Computed values

double perovskite Sr2CeIrO6(010) surface, 5.8 Å film | DFT-r2SCAN | specific surface energy 1.17 J m⁻²
tetragonal Zr2RuPd(110) surface [P4/mmm, no. 123], 9.1 Å film | DFT-HSE06 | theoretical bandgap energy 0.00 eV
Pt3Pd4Au [C2/m], neutral Au-on-Pt antisite (next to 8 Pd and 4 Pt), 32-atom cell, from the pure elements | DFT-r2SCAN | defect formation energy 0.07 eV
monoclinic Co8C3N [C2/m, no. 12] | DFT-PBEsol | volume per atom 8.8 Å³ per atom